Computed values

| Compound | Space group | System | Functional | Remark | Result |
|---|---|---|---|---|---|
| Rb2KZrTeBrF4 | I4mm | - | r²SCAN | - | E<sub>f</sub> -2.8 eV per atom |
| Na3BI6 | C2/m | - | r²SCAN | - | density 3.59 g/cc; E<sub>coh</sub> 2.60 eV per atom |
| orthorhombic VRuAs | Pnma | - | r²SCAN | - | atomic volume 15 Å^3/atom |
| Cd2SnSiAs4 | I-4 | - | r2SCAN+rVV10 | - | theoretical E<sub>g</sub> 0.6 eV |
| rhombohedral AgBi<sub>2</sub>Te<sub>4</sub> | R-3m | - | r2SCAN+rVV10 | - | net magnetization 0.0 μ_B/atom |
| rhombohedral TaMn | R-3m | - | r²SCAN | - | maximum local magnetic moment 2.65 μB; volume magnetization μ<sub>0M</sub> 0.00 T; magnitude of the spin polarization at the Fermi level 0.00 % |
| monoclinic CaNiScO<sub>4</sub> | C2/c | - | r2SCAN+U | the magnetic order is undecided | maximum local magnetic moment 0.86 μB; volume magnetization μ<sub>0M</sub> 0.00 T; energy change from FM to the most stable non-FM ordering 0.0 meV per magnetic atom |
| rhombohedral Mg<sub>9</sub>Nb<sub>7</sub>O<sub>24</sub> | R3 | - | r²SCAN | - | E<sub>f</sub> -2.9 eV per atom |
| cubic Mn<sub>2</sub>NbSn | Fm-3m | double counting: fixed, bands: r2scan, kelvin: 600 | r2SCAN+DMFT at 600 K with a fixed double counting, paramagnetic | - | band gap of the paramagnetic state from DMFT 0.0 eV; DMFT long-time local moment along one axis in the paramagnetic state, maximum over sites 1.01 μB; max. local √⟨m_z²⟩ (DMFT) 2.24 μB |
| HoCoFeCl7 | P-1 | - | r2SCAN+U+rVV10 | - | E<sub>f</sub> -1.7 eV per atom |
| CuCrF7 | C2/m | - | r2SCAN+U+rVV10 | - | maximum local magnetic moment 1.56 μB; volume magnetization μ<sub>0M</sub> 0.00 T; energy change from FM to the most stable non-FM ordering -75.6 meV per magnetic atom |
| monoclinic SnMoO<sub>5</sub> | P2<sub>1</sub>/c | - | r2SCAN+rVV10 | - | density 5.82 g/cc; E<sub>hull</sub> (compound itself excluded from the hull) 39 meV atom⁻¹; E<sub>coh</sub> 5.38 eV per atom |
| BaFe4Sb12 | Im-3 | - | r²SCAN | - | E<sub>f</sub> -0.1 eV per atom |
| hexagonal Zn<sub>2</sub>V<sub>3</sub>O<sub>8</sub> | P6<sub>3</sub>mc | - | HSE06 | - | theoretical direct band gap 2.41 eV; density 4.97 g/cc; E<sub>hull</sub> (compound itself excluded from the hull) 67 meV atom⁻¹ |
| orthorhombic Ga | Cmcm | spin polarisation off | r²SCAN | - | E<sub>f</sub> 0.1 eV per atom |
| orthorhombic VPd<sub>2</sub> | Cmcm | - | r²SCAN | - | net magnetization 0.0 μ_B/atom |